Crystal  Symmetry  Case  Method  Result
ordered In0.5Al0.5P0.5As0.5  P3m1  -  PBEsol  average volume per atom 24.0 Å3/atom
Ge1 S1 Sb2 Te3  R3m  2D form, 1-layer slab  rev-vdW-DF2  cleavage energy 0.42 J/m2
Zr2Ti2NbN5  C2/m  (100) surface, 18.2 Å film  PW91  density of electronic states g(E) within roughly 0.2 eV on either side of the Fermi level 0.411 states/eV per atom
GaAl5N3As3  P3m1  neutral N interstitial, 48-atom cell, from the pure elements  r2SCAN  formation enthalpy 2.69 eV
ordered Cd0.5Zn0.5O  P4/mmm  neutral zinc antisite on the cadmium site (ZnCd), 32 atoms per supercell, pure elements as reference  PBEsol  formation enthalpy -0.89 eV
O6 Re1 W1  P4/mmm  -  PBEsol  lattice constant a 5.357 Å; cell parameter along the c axis 3.786 Å
W4As4IBr3  Pm  -  rev-vdW-DF2  formation energy 0.02 eV/atom
LaSi  Cmcm  Zr substituting for La (15-fold site), 12.5% Zr  LAK  density of electronic states g(E) within roughly 0.4 eV on either side of the Fermi level 0.629 states/eV per atom